GGA-PBE gives NiCoRu2Si8 in C2/m (ε_biax = +2% in the (001) plane, all other strains zero) a mean distance to the closest neighbouring atom of 2.363 Å, a minimum distance from Si to its nearest neighbors of 2.236 Å and a maximum distance from Si to its first-shell neighbors of 2.950 Å.